DFT results

Task: estimate the r2SCAN's bands fitted to HSE06's (with spin-orbit coupling) result for ZrTeS (space group P21/m) (temperature: 600, bands: hse06, doping: 20).
Answer: bandgap of the input band structure (HSE06 with spin-orbit coupling, negative if the bands overlap) 0.08 eV

Task: estimate the r2SCAN's bands fitted to HSE06's (with spin-orbit coupling) result for Zr2Ni2InBi (space group I-42d) (temperature: 900, bands: hse06, doping: 19).
Answer: bandgap of the input band structure (HSE06 with spin-orbit coupling, negative if the bands overlap) 0.50 eV

Q: What does r2SCAN's bands fitted to HSE06's (with spin-orbit coupling) give for TiTa2SbTe6 (space group Fmm2) (temperature: 600, bands: hse06, doping: 21)?
A: The bandgap of the input band structure (HSE06 with spin-orbit coupling, negative if the bands overlap) is 0.77 eV.

Q: What does r2SCAN's bands fitted to HSE06's (with spin-orbit coupling) give for TiS$_2$ (space group Cmce) (temperature: 600, bands: hse06, doping: 21)?
A: The bandgap of the input band structure (HSE06 with spin-orbit coupling, negative if the bands overlap) is 0.43 eV.

Task: estimate the r2SCAN's bands fitted to HSE06's (with spin-orbit coupling) result for Cs$_2$MgCdBr$_6$ (space group Fm$\bar{3}$m) (temperature: 600, bands: hse06, doping: 21).
Answer: bandgap of the input band structure (HSE06 with spin-orbit coupling, negative if the bands overlap) 2.74 eV

Task: estimate the r2SCAN's bands fitted to HSE06's (with spin-orbit coupling) result for delafossite CuScO$_2$ (space group R$\bar{3}$m) (temperature: 600, bands: hse06, doping: 21).
Answer: bandgap of the input band structure (HSE06 with spin-orbit coupling, negative if the bands overlap) 3.58 eV

Q: What does r2SCAN's bands fitted to HSE06's (with spin-orbit coupling) give for Li$_2$LaScHg$_2$Sb$_4$ (space group P$\bar{3}$m1) (temperature: 300, bands: hse06, doping: 20)?
A: The bandgap of the input band structure (HSE06 with spin-orbit coupling, negative if the bands overlap) is 0.02 eV.

Task: estimate the r2SCAN's bands fitted to HSE06's (with spin-orbit coupling) result for Ga$_2$Te$_5$ (space group I4/m) (temperature: 600, bands: hse06, doping: 19).
Answer: bandgap of the input band structure (HSE06 with spin-orbit coupling, negative if the bands overlap) 1.44 eV

Task: estimate the r2SCAN's bands fitted to HSE06's (with spin-orbit coupling) result for Ag$_2$PdO$_3$ (space group R32) (temperature: 900, bands: hse06, doping: 19).
Answer: bandgap of the input band structure (HSE06 with spin-orbit coupling, negative if the bands overlap) 1.29 eV

Task: estimate the r2SCAN's bands fitted to HSE06's (with spin-orbit coupling) result for CsTlCl2 (space group Fm-3m) (temperature: 600, bands: hse06, doping: 21).
Answer: bandgap of the input band structure (HSE06 with spin-orbit coupling, negative if the bands overlap) 4.58 eV

Task: estimate the r2SCAN's bands fitted to HSE06's (with spin-orbit coupling) result for Cu2CdSiS4 (space group Pmc21).
Answer: bandgap of the input band structure (HSE06 with spin-orbit coupling, negative if the bands overlap) 2.32 eV

Task: estimate the r2SCAN's bands fitted to HSE06's (with spin-orbit coupling) result for BiGeTe3 (space group R-3) (temperature: 900, bands: hse06, doping: 20).
Answer: bandgap of the input band structure (HSE06 with spin-orbit coupling, negative if the bands overlap) 0.16 eV

Task: estimate the r2SCAN's bands fitted to HSE06's (with spin-orbit coupling) result for Ag$_3$Cu$_3$Ta$_2$Te$_8$ (space group R3m) (temperature: 600, bands: hse06, doping: 19).
Answer: bandgap of the input band structure (HSE06 with spin-orbit coupling, negative if the bands overlap) 1.69 eV

Q: What does r2SCAN's bands fitted to HSE06's (with spin-orbit coupling) give for MgZn$_3$Te$_4$ (space group I$\bar{4}$2m) (temperature: 900, bands: hse06, doping: 19)?
A: The bandgap of the input band structure (HSE06 with spin-orbit coupling, negative if the bands overlap) is 2.17 eV.

Q: What does r2SCAN's bands fitted to HSE06's (with spin-orbit coupling) give for SrZrN2 (space group R-3m) (temperature: 300, bands: hse06, doping: 19)?
A: The bandgap of the input band structure (HSE06 with spin-orbit coupling, negative if the bands overlap) is 1.13 eV.

Task: estimate the r2SCAN's bands fitted to HSE06's (with spin-orbit coupling) result for P$_4$Se$_3$ (space group Pnma).
Answer: bandgap of the input band structure (HSE06 with spin-orbit coupling, negative if the bands overlap) 2.74 eV